trigonal Ba4Ir2O9 (P-3m1) by r²SCAN → maximum phonon frequency ω_max at the Gamma point (no NAC) 756 cm^-1